the TiSi₂(131) surface step CH₂CH(ad) → CH₂C(ad) + H(ad) (Strukturbericht C54, Si/Ti-terminated, cell edges a < b < c) was studied in optB88-vdW//rev-vdW-DF2 (remark: not checked against measurements), where its reaction energy (each species adsorbed separately) equals 0.22 eV. Within PBE0-D3(BJ)//ωB97X-D3(BJ), gaseous IrFCl (name: chlorofluoroiridium) (remark: not checked against measurements) is found to have a vertical ionization energy of 10.07 eV, an adiabatic ionization energy of 10.02 eV, a vertical electron affinity of 2.65 eV, an adiabatic electron affinity of 2.73 eV and an anion vertical detachment energy of 2.86 eV. An N atom (in F4H2MoN; bonded to 2 H and Mo) of the adsorbed product of the step N-MoF5* + NH3 → N-MoF4(NH2)* + HF (earlier: MoF6 binds at N-H and loses F as HF) on NH₂/NH-terminated β-Si₃N₄(0001) with 6.0 NH₂ nm⁻² and 6.0 NH nm⁻² (areal coverage of 0.67 per square nanometer) was studied in PBEsol ΔSCF on r2SCAN+rVV10 geometries (remark: not checked against measurements; the product may have lower forms; less sure, as electrons probably drifted into a level that the hole pulls down), where its core-level N 1s binding-energy shift (relative to N bonded to 3 H in gaseous NH3) equals -3.58 eV. Within r2SCAN+rVV10//rev-vdW-DF2, the reaction Ru(acac)2(CO)2(g) + 1/3 CH3CH(CH3)OH(g) → Ru(s) + Hacac(g) + 1/3 CH3C(CH3)O(g) + 10/3 CH2CO(g) + 1/3 CO2(g) (Hacac: acetylacetone (enol), acac: acetylacetonate) (remark: this method missed its lab check, putting depositions too far uphill) is found to have an electronic reaction energy of 5.18 eV, a reaction free energy with each gas at 1 bar (200 °C) of 1.79 eV, a reaction free energy with each gas at 1 bar (300 °C) of 1.17 eV and a reaction free energy with each gas at 1 bar (400 °C) of 0.55 eV. The reaction Mg-O + H2O → Mg-OH + H-O of one molecule with one Mg-O bond in MgAl₂O₄ in non-crystalline form (at a representative 2.2 Å Mg–O bond, with the attacked Mg coordinated by 5 O, and the leaving O by 2 Al and 2 Mg at 90°, 95° and 106° to that bond) was studied in transition-state theory on r2SCAN+rVV10 (remark: not checked against measurements; a learned potential made the glass; other bonds change too; no tunnelling or back reaction), where its log10 of the prefactor in s⁻¹ (including the zero-point term, 25 °C) equals 13.5, its log10 of the prefactor in s⁻¹ (including the zero-point term, 400 °C) equals 13.3 and its log10 of the prefactor in s⁻¹ (including the zero-point term, 900 °C) equals 13.2. non-polar orthorhombic (Pbcn) HfO2 with Y on 6.25% of the cation sites and compensating vacancies on 1.56% of the O sites, with the dopants filling adjacent cation planes in turn, normal to the polar phase's b axis (unstrained Hf₃₀Y₂O₆₃ supercell) was studied in r2SCAN meta-GGA (remark: not checked against measurements), where its theoretical band gap (counting any defect levels) equals 4.1 eV. the reaction 3 MoO2F2(g) + 2 CH3CH2I(g) → Mo(s) + 2 MoOF3(g) + 4 CO(g) + 5 H2(g) + 2 I(g) was studied in rev-vdW-DF2 (remark: this method missed its lab check, putting depositions too far uphill), where its electronic reaction energy equals 12.22 eV, its reaction free energy with each gas at 1 bar (200 °C) equals 5.98 eV, its reaction free energy with each gas at 1 bar (300 °C) equals 4.91 eV and its reaction free energy with each gas at 1 bar (400 °C) equals 3.84 eV. Tm-doped polar orthorhombic ZrO₂ (Pca2₁) with Tm on 12.5% of cation sites and charge-compensating vacancies on 3.12% of O sites (fully relaxed (zero stress), one Zr₂₈Tm₄O₆₂ SQS realization, single ferroelectric domain, Voigt axes 1 ∥ long lattice vector and 3 ∥ P counted from fluorite) was studied in DFT-LDA (remark: not checked against measurements; the polar phase is strongly distorted), where its elastic constant C11 equals 354 GPa, its elastic constant C22 equals 402 GPa, its elastic constant C33 equals 389 GPa, its elastic constant C23 equals 145 GPa, its elastic constant C13 equals 122 GPa and its elastic constant C12 equals 153 GPa.